DFT results

| crystal | space group | theory | mean atomic volume [A^3/atom] |
|---|---|---|---|
| Mn2Fe2Co | Fmmm | MEAM (force field) | 11.7 |